Simulation summary

r²SCAN+U run on As2 Ba1 Ni2 O8 (01-12) in R-3, terminated by O over Ni, from the bulk band edges finished: ionization energy = 6.96 eV
HSE06 run on Cr1 S2 (0001) in R3m, terminated by S over Cr, from the bulk band edges finished: ionization energy = 6.88 eV
r2SCAN run on Ag4MnSb2S6 in P21/c, (001) surface, ending in S over Sb, from the bulk band edges finished: ionization energy = 5.70 eV
HSE06 run on ordered Hf0.75Ti0.25O2 (0 0 1) in I-42m, terminated by 2 O over HfTi, from the bulk band edges finished: ionization energy = 8.78 eV
HSE06 run on SrPdF4 in I4/mcm, (101) surface, ending in F over Sr, from the bulk band edges finished: ionization energy = 6.13 eV
HSE06 run on B2 Ca2 O5 (1 0 -3) in P2_1/c, terminated by O (out of CaBO4) over CaBO3 (out of CaBO4) and CaBO, from the bulk band edges finished: ionization energy = 6.87 eV
HSE06 run on Li4 Nb3 O12 Ta1 (11-20) in R3, terminated by half a layer of O over half a layer of O and 2 O, from the bulk band edges finished: ionization energy = 9.23 eV
HSE06 run on CoSc7Cl12 in R-3, (10-10) surface, ending in Cl over Cl, half a plane of Sc2Cl2, ScCl, Cl, ScCl and CoSc, from the bulk band edges finished: ionization energy = 4.25 eV
HSE06 run on Cs3AlTe3 in P21/c, (10-1) surface, ending in Te over Cs, Cs, Cs and Al, from the bulk band edges finished: ionization energy = 4.14 eV
r²SCAN+rVV10 run on Cs1 S2 Sb1 (1 0 0) in P2_1/c, terminated by Cs over S, from the bulk band edges finished: ionization energy = 4.25 eV
HSE06 run on Ho1 Rb1 Se2 (0001) in R-3m, terminated by half a layer of Rb over Se, from the bulk band edges (remark: The ionisation energy lies outside the usual range, so it may be wrong; 4f levels left out) finished: ionization energy = 1.97 eV
r2SCAN run on La2 O4 (1 1 -1) in C2/m, terminated by O over O and La, from the bulk band edges finished: ionization energy = 5.32 eV
HSE06 run on B2 Ca1 O8 Si2 (1 0 0) in P-1, terminated by O over SiO, from the bulk band edges finished: ionization energy = 8.95 eV
HSE06 run on Na4CoO4 in P-1, (10-1) surface, ending in Na over NaO, from the bulk band edges finished: ionization energy = 5.06 eV
HSE06 run on La3AlO6 in Cmc21, (010) surface, ending in 2 O over O, from the bulk band edges finished: ionization energy = 6.35 eV
HSE06 run on IrGa3 in P42/mnm, (100) surface, ending in half a plane of Ga over 2 Ga and Ir, from the bulk band edges finished: ionization energy = 4.36 eV